Si (Fd-3m), cleavage through a sheet of Ge on Si sites in the (111) plane, 7.8 Ge per nm² or 1 per primitive cell of the plane, neutral cell, cut between atomic planes 2.36 Å apart | PBEsol on rescaled r2SCAN geometries (remark: not checked against measurements) | change in relaxed work of separation per Ge atom (bulk-to-surface segregation energy, negative if embrittling): -0.17 eV | relative change in relaxed W_sep vs. the pure crystal: -6.6 % | ideal work of separation to form two relaxed surfaces: 3.04 J m⁻²
amorphous GeSe2, reaction Ge-Se + HF → Ge-F + H-Se of one molecule with one Ge-Se bond, at one 2.44 Å bond picked for a low transition state, with the attacked Ge bonded to 2 Se, and the leaving Se to 2 Ge at an angle of 94° to the bond | r2SCAN+rVV10 (remark: a learned potential made the glass; the attacked bond doesn't fully break) | calculated Γ-point band gap of the cell at the transition state: 1.25 eV | calculated Γ-point band gap of the product supercell: 1.39 eV
Ti(OH)2Cl2 + H2O → Ti(OH)3Cl + HCl (gas-phase protonolysis) | transition-state theory with Eckart tunneling on r2SCAN-D4//ωB97X-D3(BJ) (remark: the same calculation in ωB97M-V missed its lab check on rates) | log₁₀ of the second-order rate constant (cm³ molecule⁻¹ s⁻¹) in the infinite-pressure limit at 100 °C: -15.9 | log₁₀ of the second-order rate constant (cm³ molecule⁻¹ s⁻¹) in the infinite-pressure limit at 200 °C: -15.4 | log₁₀ of the second-order rate constant (cm³ molecule⁻¹ s⁻¹) in the infinite-pressure limit at 300 °C: -15.0 | log₁₀ of the second-order rate constant (cm³ molecule⁻¹ s⁻¹) in the infinite-pressure limit at 400 °C: -14.7
a shorted capacitor of wurtzite AlN (0001) between Ru(0001) electrodes, 8 cation planes thick, hcp Ru strained to fit the film, abrupt single-domain model, with 1/3 N removed for each outermost cation at its top interface, polarized toward the top interface | r2SCAN+rVV10 (remark: not checked against measurements; sensitive to the k-mesh in the reference capacitor) | top-interface CBO shift from the stoichiometric-interface value: -2.75 eV